hybrid DFT (HSE06) run on Mn1 Se3 Sn4 Te2 (Cm) (remark: doubtful: it includes the strain energy of another functional's geometry) finished: ΔE_mix vs. I4 MnSn₄Te₅ and I4 MnSn₄Se₅ = 18.59 meV per atom